Simulation summary

r2SCAN+rVV10 gives adsorbed Sb atom (Sb_ad) on free-standing monolayer 1T-ZrSe₂ (remark: such values missed their lab check) a (+2/+1) defect level above the top of the valence band of 0.05 eV, a (+2/+1) defect level below the bottom of the conduction band of 0.79 eV, a vacuum-referenced (+2/+1) charge transition level of -5.94 eV, a (+1/0) defect level above the top of the valence band of 0.67 eV, a (+1/0) defect level below the bottom of the conduction band of 0.17 eV and a vacuum-referenced (+1/0) charge transition level of -5.32 eV.

r2SCAN+rVV10 with spin–orbit coupling predicts that N-site CH₃ substitutional in a freestanding hexagonal BN sheet (remark: the same atoms are lower as another defect; such values missed their lab check) has a (+2/0) defect level above the top of the valence band of -1.30 eV, a vacuum-referenced (+2/0) charge transition level of -7.34 eV, a (0/-2) defect level above the top of the valence band of 5.31 eV and a vacuum-referenced (0/-2) charge transition level of -0.73 eV.

r2SCAN with HSE06 band edges gives a Ge_Mg center in magnesium aluminate spinel (remark: the host's gap may be too narrow) a (+2/0) defect level above the top of the valence band of 4.52 eV and a (+2/0) defect level below the bottom of the conduction band of 2.66 eV.

HSE06 gives a single Au adatom on a suspended Sb monolayer with the buckled hexagonal structure (remark: such values missed their lab check) a (+1/0) defect level above the top of the valence band of 0.43 eV, a (+1/0) defect level below the bottom of the conduction band of 1.38 eV, a vacuum-referenced (+1/0) charge transition level of -4.82 eV, a (0/-1) defect level above the top of the valence band of 1.10 eV, a (0/-1) defect level below the bottom of the conduction band of 0.70 eV and a vacuum-referenced (0/-1) charge transition level of -4.14 eV.